PW91 predicts that W3Mo (P2/m, monoclinic) has a formation energy of 0.00 eV/atom.